marcasite-type OsP2 in Pnnm, orthorhombic, -2% uniaxial strain along [100] by GW (G₀W₀@PBE) (remark: doubtful: the step to a band edge, which was taken from another method's bands, may not hold here) → calculated VBM–CBM gap 1.02 eV [experimental value: unstrained OsP2 (Pnnm): optical gap 1.2 eV (ceramic, 298 K, diffuse reflectance)]
MgCu2-type LuAl2, +0.75% biaxial strain in the (001) plane by DFT (r2SCAN) → mean density of states in a window of roughly ±0.2 eV centred on EF 0.540 states/eV per atom
tetragonal ordered Al0.75In0.25N in I4/mmm, tetragonal, on the lattice of Sc3InN4 by DFT (PBEsol) → electron effective mass 0.14 m_0
monoclinic Sc2InAl2N5 in C2/c, monoclinic by DFT (PBEsol) → energy relative to the Imm2 ordering with 37% unlike pairs 7.426 meV/atom